Simulation summary

Ti5Si2Sb [I4/mcm], interstitial Co
functional: r2SCAN meta-GGA
binding energy Eb of one inserted Co atom: -0.98 eV
volume change on inserting one Co atom: 11.3 Å3
total magnetic moment of the cell with one extra Co atom relative to the pristine cell: 0.00 μB

AgCuZnGeTe4 [I-4]
functional: HSE06 hybrid DFT
calculated direct band gap: 0.95 eV

K4CdAs2 [No. 166]
functional: HSE06+D3
heat of formation: -0.46 eV atom⁻¹

IrPt5 [No. 164]
functional: r2SCAN meta-GGA
volume per atom: 15.1 Å³/atom

Mg2ZnWO6 [No. 146]
functional: HSE06 hybrid DFT
calculated direct band gap: 4.65 eV

Sc2ZrCo [No. 63]
functional: r2SCAN meta-GGA
incompressibility: 79 GPa

CuZn2InSe4 [I-4], (110) surface
functional: r2SCAN+rVV10
γ_surf: 0.66 J/m²

Nb12WO33 [No. 5], neutral Nb vacancy defect (Vac_Nb)
functional: r2SCAN meta-GGA
change in net magnetic moment per vacancy: 1 μB